Calculated properties

Q: What does PET-OMat-S (machine-learned potential) give for Al<sub>6</sub>Cu<sub>3</sub>Ni (11-20) (P3m1) (4.1 Å film)?
A: The γ<sub>surf</sub> is 1.20 J/m2.

Q: What does PBEsol give for the (001) surface of Ag4Cu (Cmcm) (4.0 Å film)?
A: The γ<sub>surf</sub> is 1.18 J/m2.